First-principles data

We ran PET-OMat-S (machine-learned potential) on GaB2N2P [#119] and found that its elastic tensor component C44 is 173.2 GPa, its ν (Hill average) is 0.188, its Vickers hardness predicted by an empirical model is 22.88 GPa, its speed of sound (longitudinal, polycrystalline) is 9.606 km s⁻¹, its speed of sound (shear waves, polycrystal) is 5.956 km s⁻¹ and its θ_D from the mean sound velocity is 915.5 K.
We ran MACE-MPA-0+D3(BJ) (machine-learned potential) on BaCaBiTaO6 [R3] and found that its elastic tensor component C44 is 43.82 GPa, its ν (Hill average) is 0.311, its speed of sound (longitudinal, polycrystalline) is 5.021 km s⁻¹, its speed of sound (shear waves, polycrystal) is 2.627 km s⁻¹ and its θ_D from the mean sound velocity is 353.2 K.